Simulation summary

formula	space group	functional	remark	heat of formation [eV atom⁻¹]
rhombohedral Cs<sub>2</sub>SBr<sub>3</sub>I<sub>3</sub>	R3m	DFT-PBEsol	-	-0.94
trigonal MoNb<sub>2</sub>N<sub>3</sub>	P-3m1	DFT-PBE	doubtful: it includes the strain energy of another functional's geometry	-0.71